When gaseous CF3CH2CF3 (name: 1,1,1,3,3,3-hexafluoropropane) is calculated with r2SCAN-D4//ωB97X-D3(BJ), the adiabatic ionization energy is 12.20 eV.
When gaseous GaH2(NiPr2) (name: (diisopropylamido)dihydridogallium) is calculated with B2GP-PLYP-D3(BJ)//ωB97X-D3(BJ) (remark: not checked against measurements), the adiabatic ionization energy is 7.43 eV.
When gaseous C3H3N2 (SMILES C1=CN=C[N]1) is calculated with ωB97M-V//ωB97X-D3(BJ) (remark: not checked against measurements), the adiabatic ionization energy is 9.53 eV.
When gaseous AsH2 (name: arsenic dihydride) is calculated with ωB97M-V//ωB97X-D3(BJ), the adiabatic ionization energy is 9.31 eV.
We ran r2SCAN-D4//ωB97X-D3(BJ) on gaseous AlCl2Br (name: bromodichloroaluminium) and found that its adiabatic ionization energy is 10.66 eV.
We ran B2GP-PLYP-D3(BJ)//ωB97X-D3(BJ) on gaseous W(PF3)2 (name: bis(trifluorophosphine)tungsten) (remark: not checked against measurements; a ground state's spin is unsure) and found that its adiabatic ionization energy is 7.25 eV.
When gaseous GeCl(NMe3) (name: chloro(trimethylamine)germanium) is calculated with ωB97M-V//ωB97X-D3(BJ) (remark: not checked against measurements), the adiabatic ionization energy is 5.93 eV.
We ran ωB97M-V//ωB97X-D3(BJ) on gaseous CoCp(N2) (name: (cyclopentadienyl)(dinitrogen)cobalt) (remark: not checked against measurements) and found that its adiabatic ionization energy is 6.77 eV.
We ran B2GP-PLYP-D3(BJ)//ωB97X-D3(BJ) on gaseous CClBr2I (name: dibromochloroiodomethane) (remark: not checked against measurements; the ion is at best metastable) and found that its adiabatic ionization energy (the cation is rearranged) is 9.47 eV.
When gaseous H2NS (name: aminosulfanyl radical) is calculated with ωB97M-V//ωB97X-D3(BJ) (remark: not checked against measurements), the adiabatic ionization energy is 8.66 eV.
When gaseous LaMeCl (name: chloro(methyl)lanthanum) is calculated with ωB97M-V//ωB97X-D3(BJ) (remark: not checked against measurements), the adiabatic ionization energy is 5.51 eV.
We ran ωB97M-V//ωB97X-D3(BJ) on gaseous CH3CH2NCH2 (remark: not checked against measurements) and found that its adiabatic ionization energy is 8.84 eV.
When gaseous AuCl3 (name: gold trichloride) is calculated with PBE0-D3(BJ)//ωB97X-D3(BJ) (remark: not checked against measurements), the adiabatic ionization energy (the cation is rearranged) is 9.96 eV, the vertical electron affinity is 4.09 eV, the adiabatic electron affinity is 4.45 eV and the anion vertical detachment energy is 4.74 eV.
When gaseous PH2Me (name: methylphosphine) is calculated with r2SCAN-D4//ωB97X-D3(BJ) (remark: not checked against measurements), the adiabatic ionization energy is 8.74 eV.
We ran r2SCAN-D4//ωB97X-D3(BJ) on gaseous SiF2Br (name: bromodifluorosilyl radical) and found that its adiabatic ionization energy is 8.52 eV.
When gaseous PH2F (name: fluorophosphine) is calculated with r2SCAN-D4//ωB97X-D3(BJ) (remark: not checked against measurements), the adiabatic ionization energy is 9.77 eV.